PBEsol run on interstitial F in a stack of amorphous HfO2 and amorphous SiO2 between TiN(001) electrodes with 1.7 more O per nm², 2.6 Å inside the electrode from interface 1 (with the amorphous HfO2), 8.6×10¹³ per cm² (remark: one site in one model; another form of the defect shifts it differently; only its sign was checked against measurements) finished: electron barrier shift (positive for an increase in effective work function) = 0.00 eV